Calculated properties

We ran r²SCAN on monoclinic Ca2Si3O8 (space group C2/m, #12) (+1% (001) biaxial strain, out-of-plane dimension fixed) and found that its computed lowest direct band-gap energy E_dir is 5.304 eV.